Simulation summary

With RPBE on r2SCAN+rVV10 geometries, we obtain for one Al atom on free-standing pristine monolayer 1H-MoS2, at 4% biaxial tension (remark: not checked against measurements) a through-plane migration barrier across the sheet from the landing site of 2.38 eV.
With r2SCAN+rVV10, we obtain for one Sn atom on free-standing monolayer 1T-PtSe2 with two Se vacancies, one in each face and as close as they can be (remark: not checked against measurements; leaving the opening costs more) a through-plane migration barrier across the sheet from the landing site of 1.35 eV.
With rev-vdW-DF2 on r2SCAN+rVV10 geometries, we obtain for Mo adatom on free-standing graphene with a hexavacancy (one six-membered ring missing) whose 6 rim atoms are replaced by O (remark: not checked against measurements) a through-plane migration barrier across the sheet from the landing site of 0.05 eV and a through-sheet diffusion barrier from the deepest site of 2.22 eV.
With RPBE on r2SCAN+rVV10 geometries, we obtain for one tungsten atom on an unsupported 1H-phase MoTe2 monolayer with one tellurium vacancy on the upper side (remark: not checked against measurements; from below, a trap on the path costs more to leave; assumes that the spin changes freely) a permeation barrier through the sheet from the upper side, relative to the adsorption site where the atom lands of 4.57 eV and a crossing barrier from the lower face to the upper face, with the landed adatom as initial state of 0.29 eV.